Simulation summary

Calculations on ilmenite-type TiMgO3 with rev-vdW-DF2 (remark: doubtful) yield a hole mass (harmonic mean over directions) of 2.333 m_e.